Computed values

Formula, Symmetry, System, Functional, VBM depth below vacuum [eV]
BiCdO2Br (010), P2_1/m, thickness t = 8.4 Å, PBE+D3(BJ), 6.28
zinc-blende SiGe, F-43m, "(110) surface, 3.9 Å film, hydrogen-capped", DFT (PBE), 4.99
LuLaO3 (11-20), P3m1, thickness t = 3.8 Å, DFT (PBE), 4.57
antifluorite Li2Te (111), Fm-3m, thickness t = 14.9 Å, SCAN, 4.68